Computed values

Compound, System, Method, Remark, Result
Ge(110) surface with all other surface sites capped by H, "reaction SiH2Cl* + H* → SiH2* + HCl(g) (elimination from an adsorbed fragment; the group's Cl leaves with the other site's H) at two bonded surface atoms (Ge-SiH2Cl and Ge-H), 1.36 nm² cell", rev-vdW-DF2//r2SCAN+rVV10, not checked against measurements, E_a 1.86 eV
α-cristobalite SiO2(101) terminated by 4.9 non-geminal single silanol groups per nm², "reaction O-Sn(NMe2)3* + H → O-Sn(NMe2)2(NMeCH2)* + H2 (hydrogen abstraction by a radical; following O-H* + Sn(NMe2)4 → O-Sn(NMe2)3* + HNMe2; the grafted Sn is bonded to one O of the surface), 1.63 nm² cell", r2SCAN+rVV10, not checked against measurements; no saddle was found, "barrier height with respect to the start of the path 0.00 eV; ΔE‡_overall, largest rise from any state to a subsequent one, desorption step included 0.03 eV"
"2×1-reconstructed Si0.5Ge0.5(100) surface, one F per dimer atom", "etch step F(g) → F (on the site's own Si), with the surface's Si-Si parted (the first reaction of F• near the Si-Ge back bond of (*Ge)(*Si)SiF2; once the site has reacted with 1 F2), at a site where one Si atom starts bonded to F at 1.59, F at 1.59, Si at 2.34, Ge at 2.38 Å, 1.22 nm² cell", r2SCAN+rVV10, this method missed its lab check on barriers; another bond may react more easily; no saddle was found; one random arrangement of the alloy; semilocal DFT tends to lower or remove radicals' barriers, reaction barrier with respect to the path's starting point 0.00 eV
"Si(100)-(2×1):H, one H per surface dimer atom", "reaction Si-H* + BCl3 → Si-BCl2* + HCl (ligand exchange on a hydrogen-ended surface), 1.18 nm² cell", RPBE//r2SCAN+rVV10, not checked against measurements, "transition-state energy relative to the adsorbed state 1.75 eV; ΔE_TS with reactants at infinite separation as reference 1.95 eV; reverse barrier from the adsorbed products 0.94 eV; ΔE‡_overall, largest rise from any state to a subsequent one, desorption step included 1.95 eV"
OH-covered 4H-SiC(0001) (one OH on each outermost Si), "etch step (*C)3Si(OH) + HBr(g) → (*C)3SiBr + H2O(g) (HBr replacing OH), 0.98 nm² cell", HSE06-D3(BJ)//r2SCAN+rVV10, r2SCAN+rVV10 missed its lab check on barriers; a higher saddle may lie on the way; on the hexagonally stacked one of this polytype's two terraces; the saddle covers only a later part of the step; the saddle may be that of another motion, "intrinsic activation barrier (referenced to the adsorbed reactants) 2.54 eV; saddle-point energy relative to the separated-reactant asymptote 2.21 eV; ΔE_overall (maximum of later-state minus earlier-state energy, incl. desorption) 2.54 eV"
hydroxylated hexagonal-phase La2O3 (0001) (OH coverage = 10.0 nm⁻²), "reaction O-H* + O-Hf(NEtMe)3* → (O)2Hf(NEtMe)2* + HNEtMe (later ligand exchange; following O-H* + Hf(NEtMe)4 → O-Hf(NEtMe)3* + HNEtMe; the grafted Hf is bonded to one O and one OH of the surface), 1.20 nm² cell", r2SCAN+rVV10, this method missed its lab check on barriers, "E_a 0.24 eV; reverse barrier from the adsorbed products 0.77 eV; ΔE‡_overall, largest rise from any state to a subsequent one, desorption step included 0.86 eV"
clean Ru(0001) surface, "reaction [C2H3O2]* + TiCl4 → Cl* + [C2H3O2]TiCl3* at a full inhibitor layer of acetic acid (bound by AcOH → C2H3O2* + ½ H2; 7.6 per nm²), 1.57 nm² cell", optB88-vdW//r2SCAN+rVV10, "not checked against measurements; the adsorbed precursor is ionized, so this holds only at about one per cell", ΔE‡ (from the adsorbed state) 2.00 eV
adsorbate-free β-Si3N4(0001), "etch step CH2F2(g) → CH2F (on 1 N) + F (on 1 Si) (CH2F2 breaking its C-F bond), 1.50 nm² cell", r2SCAN+rVV10, "not checked against measurements; the surface is metastable, as it has a lower form", intrinsic activation barrier (referenced to the adsorbed reactants) 0.28 eV; saddle-point energy relative to the separated-reactant asymptote -0.86 eV; reverse barrier height 2.59 eV